First-principles data

1. Ti$_{3}$AlC$_{2}$(0001) contact on BaPbO$_{3}$(110): r2SCAN+rVV10 with HSE06 band edges (remark: this method failed a lab check: a barrier's change between two metals on one substrate) n-SBH -1.32 eV, p-SBH 1.84 eV
2. amorphous Mg1O0.61N0.26 on Si3Ge: r2SCAN with hybrid band edges (remark: a learned potential made the glass; this method failed its lab check) CBO (barrier for electrons) 0.567 eV, VBO (barrier for holes) 1.772 eV
3. Nb$_{3}$Ge(100) contact on La$_{2}$SiO$_{5}$(100): r2SCAN+rVV10 with HSE06 band edges (remark: this method failed a lab check: a barrier's change between two metals on one substrate) n-SBH 2.22 eV, p-SBH 4.02 eV
4. Rh$_{2}$Si on a Si(110) substrate, with segregated Cl: r2SCAN with HSE06 band edges (remark: this method failed its lab check) n-SBH 0.33 eV, p-SBH 0.79 eV
5. amorphous Ga0.7Al0.3O1.5 on GaN: r2SCAN with hybrid band edges (remark: a learned potential made the glass; this method failed a lab check: barrier for electrons) CBO (barrier for electrons) 1.011 eV
6. Pd$_{3}$B on a H-terminated diamond(001) substrate: r2SCAN with HSE06 band edges (remark: this method failed its lab check) n-SBH 4.88 eV, p-SBH 0.42 eV
7. Ir2P on Ga2AsSb(001): r2SCAN with HSE06 band edges (remark: this method failed its lab check) n-SBH 0.18 eV, p-SBH 0.23 eV
8. NbS$_{2}$/single-layer ZrNCl junction: r2SCAN+rVV10 with HSE06 band edges (remark: this method failed a lab check: a barrier's change between two contacts, against spectra) n-SBH 1.637 eV, p-SBH 1.244 eV
9. Tm(0001) contact on Pd$_{3}$P$_{2}$S$_{8}$(0001): r2SCAN+rVV10 with HSE06 band edges (remark: this method failed a lab check: a barrier's change between two metals on one substrate; 4f levels left out) n-SBH 0.70 eV, p-SBH 1.82 eV
10. PtSn on an InGaP$_{2}$(110) substrate: r2SCAN with HSE06 band edges (remark: this method failed its lab check) n-SBH 0.89 eV, p-SBH 0.84 eV
11. VPt on Ge(111): r2SCAN with HSE06 band edges (remark: this method failed its lab check) n-SBH 0.61 eV, p-SBH 0.04 eV
12. Ag(111) contact on ZnGeP$_{2}$(110): r2SCAN+rVV10 with HSE06 band edges (remark: this method failed a lab check: a barrier's change between two metals on one substrate) n-SBH 1.20 eV, p-SBH 0.66 eV